First-principles data

1. tetragonal MnPd6Sc (P4/mmm, #123): PET-OMat-S (machine-learned potential) V/N 15.6 Å^3/atom